Compound; Space group; Theory; Enthalpy of formation [eV atom⁻¹]
Y8CP3Se3; R-3m; r²SCAN; -1.68